First-principles data

At the DFT-r2SCAN level, Pd4Zn3In (space group #166) shows a shortest Pd–Zn bond length of 2.58 Å and a shortest Pd–In bond length of 2.72 Å.